Computed values

amorphous Ga-Zn-O with Ga:Zn = 1:5, Zn atom (bonded to 5 O; 4.00 Å from the defect) at an O vacancy (charge +2; the missing O was bonded to 1 Ga and 2 Zn; nearest metals Ga at 2.4 Å, Zn at 2.7 Å, Zn at 2.7 Å, Zn at 2.7 Å and Zn at 2.8 Å) by DFT-r2SCAN (remark: such values missed their lab check; a learned potential made the glass) → quadrupole coupling C_Q of ⁶⁷Zn -20.6 MHz, field-gradient asymmetry η 0.59
Ge(100)-(2×1), with one OH and one H on each dimer, and every OH on the same side of the row, Si atom (in C4H12NSi; bonded to 2 H and N, and to O of the surface) of the adsorbed product of the step O-H* + SiH2(NEt2)2 → O-SiH2(NEt2)* + HNEt2, coverage 0.78 per nm² by HSE06 ΔSCF on r²SCAN+rVV10 geometries (remark: its lab check passed, but had no case like this; the product may have lower forms) → core-level Si 2p3/2 binding energy (from the vacuum level of the adsorbate-free surface, calibrated to one measured line) 105.91 eV